First-principles data

Compound	Symmetry	Case	Method	Remark	Result
amorphous ternary oxide containing indium and zinc in a mole ratio of 2 to 1	-	O atom (bonded to 3 In; 2.69 Å from the defect) at an O vacancy (charge +2; the missing O was bonded to 2 In and 2 Zn; nearest metals Zn at 2.1 Å, In at 2.4 Å, Zn at 2.5 Å, In at 2.7 Å and In at 3.2 Å)	LAK on r2SCAN geometries	such values missed their lab check; a learned potential made the glass	¹⁷O quadrupole coupling constant (C_Q) 4.84 MHz
hydroxylated monoclinic HfO2(-111), with 2.3 terminal OH and 2.3 bridging OH per nm²	-	gain peak (mostly the O-H stretch of hydrogen-bonded OH bonded to two Hf) in the infrared difference spectrum (after less before, reacting groups only, field normal to the surface, 20 cm-1 line width) of the step O-H* + HfCp2Cl2 → O-Hf(C5H5)2Cl* + HCl, 1.3 nm² cell	r2SCAN+rVV10	such values missed their lab check in r2SCAN+rVV10; other bonds also changed, which the equation doesn't show; the product may have lower forms	harmonic vibrational frequency 3418 cm^-1
HfZrO4	Pc	W on Hf's site next to a vacancy of Zr, polar orthorhombic phase, Hf and Zr in alternate (001) planes, charge -3, spin 1/2, about C1 symmetry, nucleus: O with 1 W at 2.06 Å, 1 Hf at 2.07 Å and 1 Zr at 2.16 Å, 2.06 Å from the atom with the most spin	DD-PBE0 on HSE06 geometries	-	isotropic ¹⁷O hyperfine constant A_iso -2.54 MHz; ¹⁷O anisotropic HFCC A_aniso (A∥ = A_iso + 2A_aniso) -5.25 MHz; quadrupolar coupling constant χ of oxygen-17 2.81 MHz; net unpaired spin inside the atomic Voronoi polyhedron 0.044 electrons
the gas-phase abstraction Al(CH3)3 + F → Al(CH2)(CH3)2 + HF	-	-	r2SCAN-D4//ωB97X-D3(BJ)	-	molar reaction enthalpy ΔrH at T = 298 K -161.2 kJ mol⁻¹
a-SiBCN containing 8 at.% H (Si₂₈B₂₄N₅₄C₈H₁₀ cell)	-	reaction Si-N + CH3OH → Si-OCH3 + H-N of one molecule with one Si-N bond, at one 1.77 Å bond picked for a low transition state, with the attacked Si bonded to 3 N and 1 C, and the leaving N to 1 H, 1 B and 1 Si at angles of 108° and 146° to the bond, in the product	r2SCAN+rVV10	the glass is a bond-switching model; other bonds change too	distance of the departing nitrogen atom from the attacked silicon atom 3.08 Å; Si–O distance (attacked atom to the molecule's O) 1.65 Å; distance d(O–H) between the molecule's O and the H being transferred 2.01 Å; distance between the leaving N and the transferred H 1.02 Å
gas-phase ScH₂Br···BH₃ adduct formed prior to ligand exchange to ScH₃ and BH₂Br	-	spin multiplicity 1	PW6B95-D3(BJ)//ωB97X-D3(BJ)	not checked against measurements	relative enthalpy at 298 K (vs. separated reactants) -257.8 kJ mol⁻¹
the reaction Al(CH3CH(CH2)CH3)Cl* → Al(CH3CH(CH2)CH3)* + Cl* on Al-terminated D023-ZrAl3(110)	-	-	RPBE//rev-vdW-DF2	this method puts whole depositions too far uphill	reaction energy for separately adsorbed reactants and products -0.04 eV
amorphous phase of Ru₇₂Al₁₈N₁₀	-	formed by rapid cooling of the melt	r2SCAN on PBEsol geometries	a learned potential made the glass	DOS(EF) 0.79 states/(eV atom)
hydroxylated m-ZrO₂(1̄11) (2.3 terminal OH, 2.3 bridging OH and 2.3 H₂O per nm²)	-	reaction O-H* + Ti(OiPr)4 → O-Ti(OiPr)3* + iPrOH (first ligand exchange), lateral cell area of 1.33 nm²	r2SCAN+rVV10	-	Bader charge on the reacting H atom in the transition state 0.61 e; Bader charge on the reacting Ti atom in the transition state 2.31 e
*SiI₂ → *SiI + *I on the Co/Si-terminated CoSi₂(110) facet	-	-	r2SCAN+rVV10//rev-vdW-DF2	not checked against measurements; an adsorbate has partly split	reaction energy for separately adsorbed reactants and products -0.93 eV
C on Si's site near the interface of SiO2 on the polar faces of 4H-SiC	-	2.3 Å into the amorphous SiO2 from interface 2, the C face, (000-1), of 4H-SiC against SiO2, at a site bonded to 4 O	r2SCAN	one site in one model; shallow levels aren't counted; includes a wider rearrangement of the stack; involves a charge that breaks a bond of the interface's own	q(EF = E_VBM), 4H-SiC 0.00 e; stable defect charge in the n-type limit (EF = E_CBM) of 4H-SiC -2 e
Ga₂O₃ in the amorphous phase	-	Ga atom (neighbours O at 1.83, 1.83 and 1.94 Å; H at 1.58 Å; nearest metal Ga at 3.05 Å; 1.58 Å from the defect) at an O vacancy holding one H (charge +1; as H on metal; the missing O was bonded to 3 Ga; nearest metals Ga at 1.9 Å, Ga at 2.2 Å, Ga at 2.6 Å, Ga at 2.7 Å and Ga at 2.9 Å)	r2SCAN	such values missed their lab check; a learned potential made the glass; the sign means little, as η is near 1	⁷¹Ga quadrupole coupling constant (C_Q) -26.6 MHz; asymmetry ηQ of the quadrupole coupling tensor 0.91
Ga₇AlAs₈	F4̄3m, No. 216	Pt on the Al site (Pt(Al)), atomically ordered alloy	DD-RSH-CAM	-	nearest-neighbour Pt–As distance, charge state +1 2.40 Å; Pt displacement from the ideal lattice site, charge state +1 0.10 Å; nearest-neighbour Pt–As distance, charge state 0 2.40 Å; Pt displacement from the ideal lattice site, charge state 0 0.09 Å; nearest-neighbour Pt–As distance, charge state -1 2.43 Å; Pt displacement from the ideal lattice site, charge state -1 0.11 Å
MgCp2 adsorbed on fluorinated rutile SnO2(110), with 4.7 terminal F and 4.7 bridging F per nm²	-	intact molecule, surface coverage 0.78 nm^-2	r2SCAN+rVV10	not checked against measurements; partly dissociated, with a bond stretched by over 18%; the gap nearly closes, so it's sensitive to the cell and method; depends on the slab's thickness; at best metastable, as a reacted form is lower in r2SCAN+rVV10	ΔE_ads (negative means binding) -2.07 eV
amorphous In-Ga oxide (In:Ga = 3:1)	-	O atom (bonded to 4 In; 1.82 Å from the defect) at interstitial H (charge -1; as a hydroxyl; nearest metals In at 2.6 Å, In at 2.6 Å, In at 2.7 Å, In at 2.7 Å and In at 3.1 Å)	LAK on r2SCAN geometries	such values missed their lab check; a learned potential made the glass; metals trap two of the electrons, and in HSE06 such forms are almost never as stable as charge +1; includes a lasting rearrangement of the glass	¹⁷O quadrupole coupling constant (C_Q) -2.46 MHz
α-cristobalite SiO₂(101) surface with 4.9 single silanol groups per nm²	-	band of the bend of OH bonded to Si (mixed with the Si-O stretch of OH bonded to Si; motion of the slab's own bonds; 2 modes per cell) at the reacting site before the step O-H* + SiMe3(OMe) → O-SiMe2(OMe)* + CH4, A_cell = 1.6 nm²	PBEsol	not checked against measurements	infrared band strength per cell for out-of-plane polarisation 17 km/mol
AlSb (F-43m) with Zn on 3.12% of the Al sites (5.4×10²⁰ cm⁻³)	-	periodic array of neutral dopants, at the undoped r2SCAN+rVV10 lattice, no spin-orbit coupling	HSE06 on r2SCAN geometries	not checked against measurements	energy difference between the valence band edge and the Fermi level (Ev − EF) 0.173 eV; distance of the Fermi level below the bottom of the conduction band 1.861 eV
amorphous Ga-Zn oxide (Ga:Zn = 1:1)	-	Zn atom (with a share of the trapped electrons; neighbours O at 2.02, 2.06 and 2.09 Å; nearest metal Ga at 2.52 Å; 1.53 Å from the defect) at an O vacancy (charge 0; the missing O was bonded to 2 Ga and 1 Zn; nearest metals Zn at 1.5 Å, Ga at 1.6 Å, Ga at 2.5 Å, Zn at 3.0 Å and Ga at 3.3 Å)	LAK on r2SCAN geometries	such values missed their lab check; a learned potential made the glass	⁶⁷Zn quadrupolar coupling constant C_Q -16.3 MHz; asymmetry ηQ of the quadrupole coupling tensor 0.44
α-Al2O3	R-3c	C on Al's site next to Y on Al's site, charge 0, spin 1/2, about C1 symmetry, nucleus: Al with 6 O at 1.78 to 2.18 Å, 3.16 Å from the atom with the most spin, mean of 2 alike	HSE06	the isotropic part lacks core polarization	smallest-magnitude principal component of A(²⁷Al) 13.3 MHz; principal ²⁷Al hyperfine coupling of second-largest magnitude 13.5 MHz; largest-magnitude principal value of the ²⁷Al hyperfine tensor 17.5 MHz
gaseous Si(NMe2)2(OH)	-	name: bis(dimethylamido)(hydroxo)silicon	binary-encounter-Bethe (BEB) theory on G0W0 levels//ωB97X-D3(BJ)	not checked against measurements	electron collisional ionisation rate coefficient in a Maxwellian plasma with kT_e = 2 eV 9.4e-16 m³/s; electron collisional ionisation rate coefficient in a Maxwellian plasma with kT_e = 3 eV 5.9e-15 m³/s; electron collisional ionisation rate coefficient in a Maxwellian plasma with kT_e = 5 eV 3.3e-14 m³/s; electron collisional ionisation rate coefficient in a Maxwellian plasma with kT_e = 10 eV 1.6e-13 m³/s
zinc-blende ZnS	F4̄3m, No. 216	Sr on the Zn site (Sr(Zn))	HSE06	not converged with the cell's size; the host's gap may be too narrow	charge-state transition level (+/0) referenced to the VBM 0.16 eV; charge-state transition level (+/0) under the CBM 3.22 eV
polar orthorhombic (Pca21) Hf0.25Zr0.75O2 with Sr on 6.25% of the cation sites and compensating vacancies on 3.12% of the O sites	-	stress-free, one quasi-random Zr23Hf7Sr2O62 cell, single domain, axis 1 the long one and 3 along the polarization as counted from fluorite	r2SCAN+rVV10	not checked against measurements	stiffness coefficient C44 84 GPa; stiffness coefficient C55 75 GPa; stiffness coefficient C66 102 GPa
tantalum trialuminide	I4/mmm, No. 139	D0₂₂ structure, equibiaxial tension in (110), normal direction relaxed	r2SCAN	-	lowest phonon frequency at 8% biaxial strain (small-supercell wavevectors, translational modes excluded, negative if imaginary) 2.25 THz; lowest phonon frequency at 12% biaxial strain (small-supercell wavevectors, translational modes excluded, negative if imaginary) 1.44 THz
molybdenum	Im3̄m, No. 229	substitutional-interstitial Mn-H pair (Mn on the Mo site), periodic simulation cell of 108 sites	r2SCAN	-	pair separation r(Mn–H) for the most stable structure identified 1.75 Å
bare Ta(110) following chlorine adsorption, 3.3 × 10¹⁴ cm⁻² Cl added	-	A = 0.92 nm² per surface cell	r2SCAN+rVV10	-	mean QTAIM (Bader) atomic charge of added Cl bonded to 3 Ta -0.73 e; mean Cl-Ta bond length for added Cl bonded to 3 Ta 2.603 Å
Cl on O's site in amorphous In-Ga-Zn oxide (In:Ga:Zn = 4:2:3)	-	mean over sites	HSE06 (relaxed in HSE06) + transition-state theory with r2SCAN prefactors	a learned potential made the glass; not checked against measurements; a lower hop is often missed; one hop doesn't show how mobile it is	log10 of the lowest-barrier hop rate per second, charge +1, Cl moving to another site, at 100 °C -8.5; log10 of the lowest-barrier hop rate per second, charge +1, Cl moving to another site, at 250 °C -2.5; log10 of the lowest-barrier hop rate per second, charge +1, Cl moving to another site, at 400 °C 0.8
suspended 8-cation-layer-thick TiO₂ membrane cut parallel to the (100) plane of anatase (I41/amd)	-	each face: 2 O sites substituted by 2 Cl per site, 2×1 cell, 72 Å²	r2SCAN on r2SCAN+rVV10 geometries	not checked against measurements; these methods wrongly put other TiO2 phases below rutile	ΔE vs. bulk rutile (P42/mnm) and free HCl, H₂O, 0 K 37.8 meV per cation; bulk energy of the corresponding polymorph with respect to rutile (P42/mnm) -42.5 meV per cation
clean InP (111)A substrate with the (2×2) surface structure	-	reaction GaCl3(g) → GaCl2* + Cl* (dissociative adsorption; GaCl2 goes to the P atom and Cl to the In atom) at two bonded surface atoms (bare In and bare P), lateral cell area of 1.80 nm²	HSE06-D3(BJ)//r2SCAN+rVV10	r2SCAN+rVV10 missed its lab check on barriers; other bonds change too	reverse activation barrier Ea(rev) 0.92 eV
CN/CoAl(110) adsorption system (Al/Co-terminated, 6.6 Al(CH₃)/nm² preadsorbed)	-	lateral cell area: 0.91 nm²	rev-vdW-DF2	the program warned about an electronic state	Bader net charge Q_ads -1.04 e; work function change upon adsorption, ΔΦ 0.06 eV; highest harmonic wavenumber of the adsorbate 1804 cm^-1
amorphous ternary oxide containing gallium and zinc in a mole ratio of 1 to 5	-	Zn atom (bonded to 4 O; 2.99 Å from the defect) at an O vacancy holding one H (charge +1; as H on metal; the missing O was bonded to 2 Ga and 1 Zn; nearest metals Ga at 1.7 Å, Zn at 2.0 Å, Ga at 2.9 Å, Zn at 3.1 Å and Ga at 3.4 Å)	r2SCAN	such values missed their lab check; a learned potential made the glass	⁶⁷Zn quadrupolar coupling constant C_Q 47.0 MHz; asymmetry ηQ of the quadrupole coupling tensor 0.38
a shorted capacitor of wurtzite Al0.67Sc0.33N (0001) between Mo(110) electrodes	-	8 cation planes thick, ordered alloy with zigzag chains of the rarer cation, bcc Mo strained to fit the film, abrupt single-domain model, with 1/3 N removed for each outermost cation at its top interface, polarized away from the top interface	TASK on r2SCAN+rVV10 geometries	not checked against measurements	Ez in the film (+z along the out-of-plane polarization) 4.0 MV/cm
bare a-InGaZnO₄ surface	-	recoil ejection of Zn from the surface, momentum imparted along the outward normal to Zn lying 1.55 Å below the uppermost atom and held to the surface by 3 Zn-O bonds, 1.16 nm² surface cell at 0 K	PBEsol on r2SCAN geometries	not checked against measurements; a learned potential made the glass	vertical dissociation energy for removing a neutral zinc atom at fixed geometry 6.81 eV